Calculated properties

Compound & Case & Theory & Remark & Result \\
\hline
GaAs:Hf (F-43m, N_Hf = 3.4×10²⁰ cm⁻³, 1.56% of Ga sites) & neutral dopants in a periodic supercell, undoped r2SCAN lattice parameters, without SOC & LAK on r2SCAN geometries & not checked against measurements & L-valley energy relative to the conduction band minimum in the undoped host 0.271 eV; doping shift ΔEL − ΔEc of the CB valley at L relative to the band edge -0.012 eV \\
GaSb:P (F-43m, N_P = 5.5×10²⁰ cm⁻³, 3.12% of Sb sites) & neutral dopant repeated periodically, cell clamped at the dopant-free r2SCAN+rVV10 lattice, SO coupling ignored & TASK on r2SCAN geometries & not checked against measurements & L-valley energy relative to the conduction band minimum in the undoped host 0.225 eV; doping shift ΔEL − ΔEc of the CB valley at L relative to the band edge 0.033 eV; undoped-host conduction valley offset from the CBM at 0.81 along Γ→X 0.684 eV; doping-induced change in the Δ-valley energy (k = 0.81 ΓX) relative to the conduction band edge 0.063 eV \\